RPBE at r2SCAN's lattice run on alpha-quartz silica, N_O, charge 0, C1 symmetry finished: mean separation of the defect's nitrogen atom from 2 neighbouring silicon atoms = 1.713 angstrom